Simulation summary

formula & space group & theory & S-wave velocity of the polycrystalline material [km/s] & elastic Debye temperature θ$_D$ [K] \\
\hline
Nb6PdAu & Pm-3 & PET-OMAD-S (machine-learned potential) & 2.440 & 316.7 \\
Ni$_2$Cu$_3$Ru & P3m1, No. 156 & DFT (PBEsol) & 2.635 & 390.4 \\
Pb$_2$Na$_2$S$_3$ & C2/m, No. 12 & DFT (PBEsol) & 1.724 & 187.4 \\
ordered Cu$_2$SiTe$_{2.5}$S$_{0.5}$ & Cm, No. 8 & PET-OMat-S (machine-learned potential) & 2.094 & 238.7 \\
Pd9AlIn2 & Immm & PET-MAD-S 1.6 (machine-learned potential) & 2.117 & 283.9 \\
ZnNiY$_2$ & Amm2, No. 38 & DFT (PBEsol) & 1.706 & 208.2 \\
MnNbTa & Ima2, No. 46 & MACE-MPA-0 (machine-learned potential) & 2.111 & 281.0 \\
Na$_4$KRbH$_6$ & C2/m, No. 12 & MACE-MPA-0 (machine-learned potential) & 2.413 & 304.8 \\
ordered Ba$_{0.5}$Sr$_{1.5}$MgSbAs & Cm, No. 8 & MACE-MPA-0 (machine-learned potential) & 2.088 & 216.0 \\
ordered In$_2$SnSe$_{0.5}$S$_{0.5}$ & I$\bar{4}$, No. 82 & DFT (PBEsol) & 1.727 & 182.4 \\
Li3Nb3FeOs2Sn3 & Imm2 & MACE-MPA-0 (machine-learned potential) & 2.750 & 368.9 \\
RbKGeAs$_2$ & Ima2, No. 46 & PET-MAD-S 1.6 (machine-learned potential) & 1.683 & 175.2 \\
Ga2Sc3N5 & C2/m & DFT (PBEsol) & 4.929 & 743.2 \\
ordered V$_2$Ir$_3$Al$_{0.5}$In$_{0.5}$ & I4/mmm, No. 139 & DFT (PBEsol) & 2.899 & 399.8 \\